Simulation summary

| Formula | Symmetry | System | Functional | Remark | Result |
|---|---|---|---|---|---|
| Mg | P63/mmc | cleavage on the (0001) plane, cut between atomic planes 2.57 Å apart | DFT-r2SCAN | - | rigid decohesion energy at an opening of 1.05 Å 0.646 J m-2; rigid decohesion energy at an opening of 1.4 Å 0.833 J m-2; rigid decohesion energy at an opening of 1.9 Å 0.999 J m-2; rigid decohesion energy at an opening of 2.6 Å 1.120 J m-2; rigid decohesion energy at an opening of 3.6 Å 1.191 J m-2; unrelaxed cleavage energy at full separation 1.220 J m-2 |
| C1 Mo2 | Pbcn, no. 60 | decohesion between adjacent (010) planes, ζ-Fe₂N type, a < c < b, cleaved between planes 1.54 Å apart, mixed Mo/C termination on both faces | DFT-r2SCAN | r2SCAN probably overstates the clean faces' magnetism | rigid decohesion energy at an opening of 1.4 Å 5.212 J m-2; rigid decohesion energy at an opening of 1.9 Å 6.238 J m-2; rigid decohesion energy at an opening of 2.6 Å 6.897 J m-2; rigid decohesion energy at an opening of 3.6 Å 7.226 J m-2; unrelaxed cleavage energy at full separation 7.330 J m-2 |